Calculated properties

Formula & Space group & Case & experiment & Theory & Result \\
\hline
triclinic Hf26O49Se3 & P1 & - & - & DFT-HSE06 & calculated band-gap energy 3.45 eV \\
monoclinic Mg47Zn6SnN36 & Cm & - & - & DFT-r2SCAN & calculated band-gap energy 0.73 eV \\
rhombohedral Sr2IrZn & R3m & - & - & r2SCAN+rVV10 & modulus of rigidity 11 GPa; modulus of elasticity 30 GPa \\
monoclinic KBa24Sb6I29(001) & C2/m & - & - & DFT-r2SCAN & surface energy σ 0.07 J m-2 \\
orthorhombic Sr3Al2N4 & Pnna & - & Sr3Al2N4 (orthorhombic): density = 4.38 g/cm³ (single crystal, calculated from lattice parameters) & DFT-r2SCAN & density 4.39 g/cm^3; cohesive energy (E_coh) 4.74 eV per atom \\
Lu2MgHfAs4 & I4/mmm & (001) surface & - & DFT-r2SCAN & surface energy σ 0.71 J m-2 \\
KZn3InSe5 & P212121 & - & - & DFT-r2SCAN & net spin moment 0.00 Bohr magnetons per atom \\
tetragonal NdNiSb2 & P4/nmm & - & - & DFT-r2SCAN & E_form -0.80 eV per atom \\
cubic Ni2NbIn & Fm-3m & - & - & DFT-r2SCAN & E_form -0.20 eV per atom \\
orthorhombic LiIn2SbN4 & Pmn21 & - & - & r2SCAN+rVV10 & net spin moment 0.00 Bohr magnetons per atom \\
rhombohedral Co3Ge2 & R-3m & - & - & DFT-r2SCAN & net spin moment 0.00 Bohr magnetons per atom \\
tetragonal SrAl3Si & P4/nmm & - & - & DFT-PBEsol & density 3.14 g/cm^3; formation energy with respect to competing phases 11 meV/atom; total density of states (TDOS) at E_F 0.42 per eV per atom \\
tetragonal V2Si3As & P4/nmm & - & - & DFT-r2SCAN & net spin moment 0.00 Bohr magnetons per atom \\
In8SeS5Cl6 & P31m & S vacancy & - & the study of a defect in HSE06 (with r2SCAN+rVV10's lattice and size correction) & E_A − E_VBM of the defect (HSE06) 2.35 eV; depth of the deepest S vacancy level from the nearest band edge (HSE06) 0.49 eV; donor level below the CBM (HSE06) 1.92 eV \\
trigonal CdZn4S5 & P3m1 & - & - & r2SCAN+rVV10 & modulus of rigidity 29 GPa; modulus of elasticity 77 GPa \\
Ni3Ti-type HfPd3 & - & - & - & DFT-r2SCAN & bulk modulus B_0 196 GPa \\
AlGe & P-1 & - & - & DFT-HSE06 & calculated band-gap energy 0.00 eV \\
orthorhombic NdAgTi2O6 & Pmc21 & - & - & DFT-r2SCAN & density 6.37 g/cm^3; formation energy with respect to competing phases 5 meV/atom \\
tetragonal Na4Se2S & P42/mcm & - & - & DFT-r2SCAN & E_form -1.01 eV per atom \\
Gd2CuO4 & I4/mmm & - & - & r2SCAN+U+rVV10 & density 8.29 g/cm^3; formation energy with respect to competing phases -9 meV/atom \\
hexagonal Y2HfN2 & P63/mmc & - & - & DFT-r2SCAN & E_form -1.45 eV per atom \\
monoclinic NaNi2CoO6(001) & P2/m & ISPIN = 1 & - & r2SCAN+U+rVV10 & ionization potential (IP) 6.44 eV \\
BaLaAlTiO6 & F-43m & - & - & DFT-r2SCAN & E_form -3.47 eV per atom \\
orthorhombic WPt3 & Pmmn & - & - & DFT-r2SCAN & modulus of rigidity 112 GPa; modulus of elasticity 300 GPa \\